formula	system	method	remark	result
clean (110) surface of GaAs	Ti atom (in C6H18N3Ti; bonded to 3 N, and to As of the surface) of the adsorbed product of the step Ti(NMe2)4 → Ti(NMe2)3* + NMe2*, adsorption density 0.74 nm⁻²	r2SCAN on r2SCAN+rVV10 geometries	the product may have lower forms	Q_Bader of Ti (ground state) 1.88 e
AlN	substitutional Ti on the Al site neighboring substitutional Be on the Al site, charge 0, atom: Ti with 4 N at 1.88 to 1.97 Å, part of the defect	r²SCAN	-	QTAIM atomic charge of Ti in the ground state 2.00 e
bare, unpassivated (001) surface of the C54 polymorph of TiSi₂	surface Ti atom (bonded to 8 Si, and to C of the adsorbate; 0.1 Å below the adsorbate-free surface's top heavy atom; one of 2 alike) beside reacted CF2 (split into CF (on Si and Ti) and F (on Ti)), adsorption density 0.64 nm⁻²	r2SCAN on r2SCAN+rVV10 geometries	the thin slab distorts; the surface is metastable, as it has a lower form; other products may be lower	Q_Bader of Ti (ground state) 1.28 e; Q_Bader of Ti (final state, incl. core-hole charge) 0.88 e; spread of initial-state Ti 2p3/2 binding-energy shifts over like sites (maximum minus minimum) 0.05 eV